Compound & Space group & System & Method & Remark & Ionization energy [eV] \\
\hline
CuAlSeTe & Cc & (010) surface, 8.2 Å film & mTASK & - & 4.98 \\
SrNiF6 & R-3m & (11-20) surface, 7.1 Å film & PBEsol & - & 8.74 \\
LiAlSe₂ & Pna2₁, no. 33 & (010) surface plane, 8.3 Å thick & PBEsol & - & 6.22 \\
Sb2S2Te & R3m & sheet, 2 layers & rVV10 & doubtful & 4.65 \\
Ba₂TbNbO₆ & I4/m, no. 87 & (100) surface plane, 5.9 Å thick & PBEsol & - & 2.31 \\
CsMnBr3 & P63/mmc & (10-10) surface, 19.6 Å film & r2SCAN+rVV10 & not the ground state & 5.12 \\
Ag₂GeSTe₂ & Cmc2₁, no. 36 & (100) surface plane, 19.5 Å thick & HSE06 & - & 5.38 \\
La₂Ti₂O₇ & - & (110)-oriented slab, slab thickness of about 12 Å, indexed in the ordered cell, O atoms nearest the surface replaced with S & r2SCAN & - & 6.54 \\
Sn₂Ge₃SeTe₄ & Imm2, no. 44 & (100) surface plane, 8.4 Å thick & r2SCAN & - & 4.60 \\
RbKSb₂S₄ & C2, no. 5 & (100) surface plane, 15.2 Å thick & r2SCAN+D3(BJ) & - & 4.53 \\
SrWO4 & Cmc21 & (110) surface, 11.2 Å film & HSE06 & - & 7.08 \\
Ce₂N₂Se & P3̄m1, no. 164 & (101̄1) surface plane, 12.1 Å thick & r2SCAN+D3(BJ)-ATM & - & 2.78 \\